Computed values

Crystal  Space group  Theory  Result
monoclinic TiSnO4  P2/c  r²SCAN  density 5.79 g cm⁻³; cohesive energy 5.80 eV atom⁻¹
orthorhombic SrO2 (strontium peroxide)  Pnma  DD-RSH-CAM with spin-orbit coupling  theoretical DD-RSH-CAM minimum direct gap minus fundamental gap 0.18 eV
tetragonal Sr2CoScPO3  P4/nmm  r²SCAN  volume 15.4 Å3/atom
tetragonal LiCu2  I4/mmm  phonons alone in PBEsol, at 300 K  electron λ_mfp(300 K) 22.9 nm
cubic Rh3H8  Pm-3m  r²SCAN  magnetization M 0.00 μB/atom
monoclinic CaThTa2O8  C2  r²SCAN  magnetization M 0.00 μB/atom
hexagonal NbH2 (niobium dihydride)  P6_3mc  r²SCAN  ω_max(Γ) without LO-TO splitting 1453 1/cm; lowest optical phonon frequency 117 1/cm; ν(H) for oscillation in unison with its own images 1205 1/cm
rhombohedral BaNi2Ge  R-3m  r²SCAN  heat of formation -0.38 eV atom⁻¹